First-principles data

## Au₃Cs (I4₁22)
DFT-r2SCAN results
net magnetization: 0.0 Bohr magnetons per atom

## HfPdSi (Pnma)
DFT-r2SCAN results
formation energy from the elements: -1.0 eV atom⁻¹

## AgClSb₂Se₃ (C2/m)
r2SCAN+rVV10 results
remark: without LO-TO splitting
maximum zone-center phonon frequency (no LO-TO splitting): 238 1/cm

## AgAu (P4/nmm)
DFT-r2SCAN results
formation energy from the elements: 0.0 eV atom⁻¹
expt.: Ag0.5Au0.5 (alloy, Fm-3m): formation enthalpy = -0.95 kcal/mol, or -0.0412 eV/atom (solid solution)